r²SCAN+rVV10 run on initially clean Mo(100) after adsorption of 15.2 Br atoms per nm², reaction Br(g) → Br(surface), 0.79 nm² cell (remark: this method missed its lab check; a rebuilt layer, which a real surface needn't reach; r2SCAN+rVV10's magnetism here may be an artefact) finished: mean energy of reaction for building up this coverage from zero = -3.13 eV
r²SCAN+rVV10 run on rearranged form of bare C54-TiSi2(001), after adsorbing 23.0 O per nm², reaction O(g) → O(surface), 1.57 nm² cell (remark: not checked against measurements; a rebuilt layer, which a real surface needn't reach) finished: mean energy of reaction for building up this coverage from zero = -7.20 eV
rev-vdW-DF2//r²SCAN+rVV10 run on rutile SnO2 (110), bare to start, with adsorbed H at 4.7 per nm², reaction H(g) → H(surface), 1.29 nm² cell (remark: not checked against measurements; a rebuilt layer, which a real surface needn't reach; electrons probably enter the slab's conduction band, so it's sensitive to the cell and method; sensitive to the slab's thickness) finished: mean energy of reaction for building up this coverage from zero = -3.33 eV
r²SCAN+rVV10 run on initially clean Ir(100) after adsorption of 6.8 S atoms per nm², reaction S(g) → S(surface), 1.18 nm² cell (remark: this method missed its lab check) finished: mean energy of reaction for building up this coverage from zero = -6.01 eV
r²SCAN+rVV10 run on initially bare ZrN(100), after adsorbing 14.3 H per nm², reaction 1/2 H2(g) → H(surface), 0.84 nm² cell (remark: not checked against measurements; a rebuilt layer, which a real surface needn't reach) finished: mean energy of reaction for building up this coverage from zero = -0.13 eV, mean reaction energy between 9.5 nm⁻² and this coverage = -0.10 eV
HSE06//r²SCAN+rVV10 run on Si(111) surface with every top-layer Si capped by one OH, after 5.2 OH per nm² are exchanged for Cl, reaction OH(surface) + HCl(g) → Cl(surface) + H2O(g), 1.15 nm² cell (remark: r2SCAN+rVV10 missed its lab check on metals) finished: mean energy of reaction for building up this coverage from zero = -0.13 eV, mean reaction energy between 2.6 nm⁻² and this coverage = -0.10 eV
RPBE//r²SCAN+rVV10 run on initially bare Au(100), after adsorbing 3.0 H per nm², reaction 1/2 H2(g) → H(surface), 1.34 nm² cell (remark: r2SCAN+rVV10 missed its lab check) finished: mean energy of reaction for building up this coverage from zero = 0.23 eV, mean reaction energy between 0.7 nm⁻² and this coverage = 0.22 eV
rev-vdW-DF2//r²SCAN+rVV10 run on initially bare α-Al2O3(0001), after replacing 2.9 O per nm² by S, reaction O(surface) + H2S(g) → S(surface) + H2O(g), 1.37 nm² cell (remark: not checked against measurements; a rebuilt layer, which a real surface needn't reach) finished: mean energy of reaction for building up this coverage from zero = 0.57 eV, mean reaction energy between 0.7 nm⁻² and this coverage = 0.19 eV